Computed values

[HISS] Se vacancy near the interface of amorphous Al2O3 on monolayer WSe2, 1.6 Å from interface 1 on the monolayer WSe2 side, 3-fold W-coordinated site (remark: one site in one model; includes a wider rearrangement of the stack; the same calculation in HSE06 missed its lab check): ε(0/-1) − E_VBM (monolayer WSe2) = 1.16 eV
[HSE06+D3(BJ)] an N vacancy near the interface of h-BN on monolayer WSe2, 1.9 Å into the h-BN from interface 1 (remark: one site in one model; includes a wider rearrangement of the stack; this method missed its lab check): ε(+1/0) − E_VBM (monolayer WSe2) = 1.67 eV
[r²SCAN+rVV10] interstitial H near the interface of amorphous HfO2 on monolayer WSe2, 0.4 Å into the monolayer WSe2 from interface 2, bonded to 1 O at charge +1, bonded to 2 Hf at charge -1 (remark: one site in one model; one charge is only metastable; its depth differs with its charge; the same calculation in HSE06 missed its lab check): ε(+1/-1) − E_VBM (monolayer WSe2) = 1.54 eV, ε(0/-1) − E_VBM (monolayer WSe2) = -0.05 eV